Computed values

Mg1 O2 V1 (R-3m, no. 166) / HSE06, on the structure from r²SCAN+U / ion-clamped dielectric constant: 4.11
Cd6 O8 Sn1 (Fm-3m, no. 225) / DFT-r2SCAN / total magnetic moment per atom: 0.0 μB per atom
In2 N2 Ti3 Zr1 (P3m1, no. 156) / DFT-r2SCAN (remark: without scattering by electrons; metallic, and in good metals electrons carry most of the heat; the lattice part leaves out scattering by electrons, so may be too high) / BTE-calculated LTC along the a axis at room temperature using r2SCAN: 20.43 W/m-K / κ_lat,b (300 K, BTE, r2SCAN): 20.43 W/m-K / c-axis lattice thermal conductivity at room temperature from the Boltzmann transport equation with r2SCAN: 6.20 W/m-K / κ_L (avg., isotopically pure, 300 K, r2SCAN-BTE): 16.46 W/m-K / lattice thermal conductivity along the most conductive direction at room temperature (BTE, r2SCAN): 20.43 W/m-K
Sm3Mg4Ga4 (Immm), (001) surface / DFT-r2SCAN / surface energy per unit area: 1.1 J m⁻²
Sr3WO6 (tristrontium tungstate) (P2_1/c, no. 14) / r²SCANh, of the electrons alone, at long wavelengths / birefringence δ: 0.025 / optical refractive index: 1.938
F3 Li1 V1 (R3c, no. 161) / r²SCAN+U / enthalpy of formation: -3.0 eV per atom
Li1 Ru2 Sc3 (P4/mmm, no. 123) / DFT-r2SCAN / product λ⟨ω²⟩ of EPC constant and mean square phonon frequency in r2SCAN, with any SOC correction: 115 meV² / logarithmic average phonon frequency ω_log in r2SCAN, including any spin-orbit correction: 18.1 meV
Mg4 Se5 Zn1 (R3m, no. 160), temperature: 300, mass of: Mg, mass: 65.4 / Boltzmann equation in r²SCAN, with Mg's mass set to 65.4 / Tr(κ_ph)/3 at room temperature from the phonon Boltzmann equation at the r2SCAN level, with one atomic species assigned a different mass: 12.06 W/m-K / r2SCAN Boltzmann-transport lattice thermal conductivity κ_l along the best-conducting direction at room temperature after mass substitution on one element: 12.94 W/m-K / r2SCAN BTE phonon thermal conductivity κ_ph in the direction of poorest heat conduction at room temperature, with one element assigned a different mass: 10.30 W/m-K / lattice thermal conductivity anisotropy κ_max/κ_min at room temperature with one element's mass changed (BTE, r2SCAN): 1.26 / r2SCAN BTE isotope-pure κ_ph at room temperature, averaged over directions, with one element assigned a different mass: 12.68 W/m-K / mean relative phonon linewidth at room temperature (BTE, r2SCAN, one element's mass changed): 0.93 %
Ca3Al2Si2 (Immm) / isotropic Eliashberg theory in r²SCAN / isotropic Eliashberg T_c (r2SCAN): 0.0 K
(10-14)-oriented In2 S1 Te1 surface (P3m1, no. 156) / r²SCAN+rVV10 (remark: perhaps lowered by a distortion) / surface energy per unit area: 0.2 J m⁻²
Ge1 O8 Zr3 (P-43m, no. 215) / Boltzmann equation in r²SCAN / coherence fraction κ_C/(κ_P + κ_C) at room temperature from r2SCAN BTE calculations: 5.48 % / κ_ph anisotropy ratio (max/min, 300 K, r2SCAN-BTE): 1.00 / worst-direction phonon thermal conductivity k_ph at room temperature (Boltzmann transport, r2SCAN): 7.65 W/m-K / average phonon linewidth-to-frequency ratio at room temperature from the Boltzmann transport equation with r2SCAN: 1.66 % / directionally averaged lattice thermal conductivity κ_L at room temperature from the r2SCAN phonon BTE: 7.65 W/m-K / r2SCAN orientationally averaged lattice thermal conductivity κ_lat for 20 nm grains at room temperature: 3.67 W/m-K
Cd1 Mg1 P4 Si2 (I-4, no. 82), temperature: 300, grain: 50 / DFT-r2SCAN / lattice thermal conductivity along the most conductive direction at room temperature (BTE, r2SCAN): 13.91 W/m-K / κ_L (avg., isotopically pure, 300 K, r2SCAN-BTE): 13.87 W/m-K / fractional four-phonon contribution to the inverse lifetime of heat-carrying phonons at room temperature from Boltzmann transport theory at the r2SCAN level: 7.4 % / Λ_50 at room temperature (phonon BTE, r2SCAN): 278.2 nm / BTE-calculated LTC along the a axis at room temperature using r2SCAN: 13.91 W/m-K / κ_lat,b (300 K, BTE, r2SCAN): 13.91 W/m-K
CrAu5 (Cmmm) / r²SCAN+rVV10 / total magnetic moment per atom: 0.0 μB per atom
(21-31)-oriented Ga1 In3 O6 surface (R-3, no. 148) / r²SCAN+rVV10 / surface energy per unit area: 1.5 J m⁻²
4H-cadmium telluride (P6_3mc, no. 186) / DFT-r2SCAN / total magnetic moment per atom: 0.0 μB per atom
CuGa3As2Te2 (C2), temperature: 300 / DFT-r2SCAN / lattice thermal conductivity along the most conductive direction at room temperature (BTE, r2SCAN): 12.43 W/m-K / κ_L (avg., isotopically pure, 300 K, r2SCAN-BTE): 11.94 W/m-K / fractional four-phonon contribution to the inverse lifetime of heat-carrying phonons at room temperature from Boltzmann transport theory at the r2SCAN level: 9.2 % / Λ_50 at room temperature (phonon BTE, r2SCAN): 138.0 nm / BTE-calculated LTC along the a axis at room temperature using r2SCAN: 12.43 W/m-K / κ_lat,b (300 K, BTE, r2SCAN): 11.63 W/m-K
SrSnO3 (R-3) / DFT-HSE06 / lattice thermal conductivity along the most conductive direction at room temperature from the Boltzmann transport equation with HSE06: 8.23 W/m-K
Ti2MoCu (P4/mmm) / DFT-r2SCAN / ρ_calc: 7.03 g/cm^3 / energy relative to competing phases: 8 meV/atom / atomization energy per atom: 4.85 eV per atom / DOS at the Fermi level: 0.91 per eV per atom
LaY3Mn4Si4 (P4mm) / DFT-r2SCAN / enthalpy of formation: -0.6 eV per atom
Ba5 I4 Sb1 (I4/m, no. 87) / DFT-r2SCAN / B_0: 26 GPa
enargite-type copper thiophosphate / the Bethe-Salpeter equation for an X-ray absorption spectrum (on r²SCAN's bands) (remark: at one of S's 3 sites) / Bethe–Salpeter S 1s photoabsorption cross section at the lowest-energy peak: 0.25 Mb
BaY2O4 (Pnma) / r²SCAN0 / static dielectric constant: 16
Ni6 O7 (P-1, no. 2) / Boltzmann equation in r²SCAN+U / proportion of κ_lat due to intermode phonon tunnelling at room temperature (Boltzmann transport, r²SCAN+U): 6.54 % / r2SCAN+U average phonon linewidth-to-frequency ratio at room temperature: 1.6 %
O8 Si1 Zr3 (P-43m, no. 215) / DFT-r2SCAN / ρ_calc: 5.61 g/cm^3 / energy relative to competing phases: 53 meV/atom / atomization energy per atom: 7.23 eV per atom